Simulation summary

## amorphous 1:2:1 indium-gallium-zinc oxide, O atom (bonded to 2 In, 1 Ga and 1 Zn; to 1 In, 1 Ga and 1 Zn without the defect; 2.86 Å from the defect) at interstitial H (charge -1; as a hydroxyl; nearest metals Zn at 2.3 Å, Zn at 2.4 Å, Zn at 2.6 Å, Ga at 2.8 Å and Ga at 3.5 Å)
r²SCAN results
remark: not checked against measurements; a learned potential made the glass; metals trap two of the electrons, and in HSE06 such forms are almost never as stable as charge +1; includes a lasting rearrangement of the glass; without the cell's charged background, about 0.2 eV higher per unit of positive charge; with the core hole its sign may differ
initial-state O 1s binding-energy shift (relative to its element's mean in the defect-free film): -0.28 eV
initial-state O 1s binding-energy shift (relative to the same atom without the defect): -0.04 eV

## bixbyite In2O3 (Ia-3), Si on In's site next to Si on In's site, charge +2, C1 symmetry, local vibrational mode: the 2nd highest of 8 found about its light atoms, mainly a stretch of O-Si
r²SCAN results
remark: its lab check passed, but had no case like this; further local modes may be missing
isotope shift of the harmonic wavenumber (³⁰Si in place of ²⁸Si at both of the defect's Si): -8.6 cm-1
isotope shift of the harmonic wavenumber (¹⁸O in place of ¹⁶O at an O 1.67 Å from the defect's Si): -15.1 cm-1

## amorphous SiO₂ surface with 4.1 fluorine atoms per square nanometer, etch step (*O)SiF3 + CHF3(g) → *OCHF2 + SiF4(g) (CHF3 breaking the last Si-O back bond; once the site has reacted with 2 HF), four-coordinate Si site, Si-F = 1.56/1.57/1.57 Å and Si-O = 1.60 Å in the initial state, 1.60 Å bond dissociates, 1.45 nm² periodic cell
HSE06-D3(BJ)//r2SCAN+rVV10 results
remark: not checked against measurements; a better way to the gas may need less; one patch of a glass that a learned potential made; one site of one small amorphous model; the surface is metastable, as it has a lower form
desorption energy of the gaseous product: 0.27 eV

## single layer of MoS₂, one impact of a neutral 25 eV Ne atom, incident along the normal, aimed at a point 0.1 Å from the highest Mo atom, on a line that passes 1.77 Å from S at the top and 1.80 Å from S at the top, slab at 0 K, at the moment of the greatest force on the projectile
HSE06 on r2SCAN geometries results
remark: not checked against measurements; one trajectory, not a mean
potential energy (relative to the slab at rest and the projectile far away): 18.86 eV

## aqueous redox couple [Cu(C₆H₄O₂)₂]²⁻/[Cu(C₆H₄O₂)₂]³⁻, written as [Cu(C₆H₄O₂)₂]²⁻ + e⁻ ⇌ [Cu(C₆H₄O₂)₂]³⁻, ligand, in any protonation state: catecholate
r2SCAN-D4/SMD//B3LYP-D4 with 12 explicit outer waters results
remark: the method's mean absolute error on like measurements is 0.30 V
standard reduction potential vs SHE: -1.06 V

## fluorinated monoclinic ZrO2(001), with 7.5 bridging F per nm², etch step HF(g) → F (on 1 Zr) + H (on 1 O) (HF splitting its H-F bond, starting over Zr and O), computational cell spanning 1.07 nm² in the surface plane
RPBE//r2SCAN+rVV10 results
remark: not checked against measurements
reaction energy (from the separated reactants to the product): -0.87 eV

## zinc-blende SiGe (F-43m), vacancy of Ge next to interstitial H, an ordered alloy, net spin 1 μB at charge 0 and 0 μB at charge -1
HSE results
remark: the same atoms are lower as another defect; the spin is unsure; from an extrapolated curve; such barriers missed their lab check, and real ones can be far lower
Marcus capture barrier (hole capture at charge -1): 0.02 eV

## a-SiC:H with 42 at.% H (modeled as Si₄₀C₄₄H₆₀), reaction Si-C + HCl → Si-Cl + H-C of one molecule with one Si-C bond, Si–C 1.95 Å, one bond taken as typical, target Si linked to 1 H and 3 C, outgoing C linked to 4 Si at 108°/109°/110° to the bond
r2SCAN on r2SCAN+rVV10 geometries results
remark: not checked against measurements; the glass is a bond-switching model
energy of the molecule beside the bond before it reacts (relative to the free gas and the empty glass): 0.99 eV

## trimolybdenum silicide (#223), randomly located oxygen interstitial defects (O_i), concentration of 3.1 per 100 host sites
GGA-PBEsol results
remark: the interstitials may not be on their most stable site
root-mean-square displacement of the atoms from their lattice sites: 0.10 Å
largest principal strain against the perfect crystal at equal volume (in any cell, uncertain by up to 2 points): 0.5 %
mean number of Si neighbors of an interstitial: 1
mean number of Mo neighbors of an interstitial: 3.4

## gas-phase oxidative addition of HF to Rh(acac) to give RhH(acac)F, acac: acetylacetonate
CCSD(T)//ωB97X-D3(BJ) results
remark: the same calculation in ωB97M-V missed its lab check on activation energies; a ground state's spin is unsure; its basis overbinds saddles with such heavy atoms, so the barrier is probably too low
activation enthalpy at 298 K (from separated reactants, singlet path): -20.0 kJ/mol

## theta-alumina, O vacancy complexed with a substitutional Ga impurity at the Al site (V_O–Ga_Al), ground-state structure at each charge state q
DD-r2SCAN results
remark: not checked against measurements
relaxation volume (charge 0): -0.2 Å³
slope of the formation energy with tensile biaxial strain in the (001) plane (charge 0): 43 meV/%
slope of the formation energy with tensile strain under uniaxial stress along [100] (charge 0): -37 meV/%

## dissociation of adsorbed SiH₃SiH₂ to adsorbed SiH₃ and SiH₂ on Si-terminated HfSi(210) (lattice constants b < c < a)
harmonic transition-state theory on rev-vdW-DF2 results
remark: this method missed its lab check on barriers
log10 of the backward rate constant in s⁻¹ (300 °C, per site at unit coverages): 7.5

## uncovered (110) surface of TiO₂ with the rutile structure, ordered monolayer of the carboxylic acid C9H18O2 (R-COOH → RCOO* + H*, R = octyl, H* on a surface anion), 5.23 × 10¹⁴ molecules/cm², 2 per cell
optB88-vdW on rev-vdW-DF2 geometries results
remark: not checked against measurements; sensitive to the slab's thickness; not every molecule is bonded to the surface; protons moved, so the layer isn't quite the equation's product
reaction energy per molecule (from the uncoated surface and the gas, negative if favourable): -2.32 eV

## an O vacancy near the interface of amorphous Y2O3 on amorphous SiO2, 0.7 Å into the amorphous Y2O3 from interface 1, total charge 0, reaction: the O vacancy + H2 → 2 H on its cations
r²SCAN results
remark: one path at one site in one model; the H2 is bound to the site; not checked against measurements
reverse barrier: 1.26 eV

## OH-terminated amorphous InGaZnO₄ (6.9 OH nm⁻²), O atom (in ClH2OSi; bonded to H and Si; donating an H bond to O) of the adsorbed product of the step O-SiHCl2* + H2O → O-SiHCl(OH)* + HCl (earlier: SiHCl3 binds at O-H and loses Cl as HCl), θ = 0.86 nm⁻²
r2SCAN+rVV10 results
remark: one small patch, and a learned potential made the glass; the surface is metastable, as it has a lower form; the product may have lower forms
bond length O-H: 0.99 Å
bond length O-Si: 1.60 Å
hydrogen-bond length from H to its acceptor (donated to O): 1.65 Å
height above the adsorbate-free surface's top heavy atom: 1.3 Å

## amorphous In-Ga-Zn oxide (In:Ga:Zn = 2:3:1), Zn atom (bonded to 3 O; to 4 O without the defect; 2.53 Å from the defect) at an O vacancy with one H 3.4 Å away (charge -1; as H on metal; the missing O was bonded to 2 In, 1 Ga and 1 Zn; the metals nearest to the vacant site are In at 1.5 Å, In at 1.8 Å, In at 2.6 Å, In at 2.8 Å and Ga at 3.4 Å)
HSE06 on r2SCAN geometries results
remark: such values missed their lab check; a learned potential made the glass; metals trap two of the electrons, and in HSE06 such forms are almost never as stable as charge +1
quadrupole coupling C_Q of ⁶⁷Zn: 50.8 MHz